AgCu2PSe4 (I-42m) was studied in LDA (remark: doubtful: it includes the strain energy of another functional's geometry), where its formation energy equals -0.10 eV per atom.
Within MS2, BaMgSF2 (P4mm) is found to have a formation energy of -2.90 eV per atom.
Within r²SCAN, Ba4SiGeO4Se4 (Pm) is found to have a formation energy of -2.30 eV per atom.
Within LDA, MoNbAl2 (P4/mmm) is found to have a formation energy of -0.19 eV per atom.
Within r²SCAN-L, Ti4TaPd3 (P4/mmm) is found to have a formation energy of -0.36 eV per atom.
Within HSE06, HgSc2SeTe3 (P1) is found to have a formation energy of -0.98 eV per atom.
Within r²SCAN, V6PtMg (Pm-3) is found to have a formation energy of -0.06 eV per atom.
HfTi2S3 (P-62c) was studied in PET-OMAD-S (machine-learned potential), where its formation energy equals -1.64 eV per atom.
Within optPBE-vdW, NaAuBaTeSe (P2) is found to have a formation energy of -1.17 eV per atom.
Pt5AlGa (P4/mmm) was studied in r²SCAN, where its formation energy equals -0.58 eV per atom.
Ca4Cu (Pm-3m) was studied in MACE-MPA-0 (machine-learned potential), where its formation energy equals -0.01 eV per atom.
Within PBEsol, BaLa2Zn3 (P4/mmm) is found to have a formation energy of -0.22 eV per atom.
When V3B2 (P4/mbm) is measured, the formation enthalpy is -0.63 eV/atom (298 K). Within PET-OMat-S (machine-learned potential), V3B2 (P4/mbm) is found to have a formation energy of -0.71 eV per atom.
chalcopyrite MgSiAs2 (I-42d) was studied in LDA (remark: doubtful: it includes the strain energy of another functional's geometry), where its formation energy equals -0.30 eV per atom.
Ti4WIn3 (P4/mmm) was studied in r²SCAN, where its formation energy equals -0.20 eV per atom.
TiAsPS6 (R3) was studied in LDA, where its formation energy equals -0.55 eV per atom.